DFT results

Within LAK on r²SCAN geometries, an O atom (neighbours Ga at 1.84 Å (which has 4 O), Zn at 1.85 Å (3 O), Zn at 1.90 Å (3 O); 2.82 Å from the defect) at an O vacancy (charge 0; the missing O was bonded to 1 In and 3 Zn; nearest metals Zn at 1.8 Å, In at 1.9 Å, Zn at 2.3 Å and Zn at 2.7 Å) in amorphous InGaZnO4 of low density (5.24 g/cm³) (remark: such values missed their lab check; a learned potential made the glass) is found to have a ¹⁷O QCC (C_Q) of 5.05 MHz and an electric-field-gradient (EFG) asymmetry η of 0.28.